Computed values

According to rev-vdW-DF2, an adlayer of N(CH3)2 on Al-terminated Ni2Al3(10-11) (1.21 nm² cell) (remark: the surface itself rearranges; may be far too high, as forms that rebuild the surface were set aside) has a work function (6.6 per nm²) of 3.35 eV and a mean Bader charge per adsorbate (6.6 per nm²) of -0.84 e.

According to RPBE on rescaled r²SCAN geometries, a freestanding (111) thin film (t = 0.87 nm) of titanium disilicide (TiSi$_2$) (Fddd) (with a the shortest axis and c the longest, 14 atomic layers, both faces Si-terminated and cut 0.28 Å above the next Si layer, with 4.4 Cl atoms/nm² adsorbed in an ordered layer on the top face) (remark: this method missed its lab check on elements' work functions) has a work function (mean of the top and bottom faces) of 4.83 eV.

At the PBEsol on rescaled r²SCAN geometries level, an isolated [001] nanowire with a diameter of 0.49 nm, made of Cu$_3$Al (Pmmn) (with the a axis shorter than b, 7 atoms per repeat, as Al2Cu5) (remark: this method missed its lab check on elements' work functions; partly reconstructed from the ideal cut; run without spin, though it may be magnetic) shows a work function of 4.24 eV.